First-principles data

We ran r2SCAN meta-GGA on the Sn6AuNi3(11-20) surface (space group R-3m, No. 166) (6.4 Å film) and found that its electron work function is 4.5 eV.